First-principles data

Formula, Symmetry, Method, Calculated band gap [eV]
Ca₃Ga₂P₄, "C2/c, No. 15", HSE, 1.7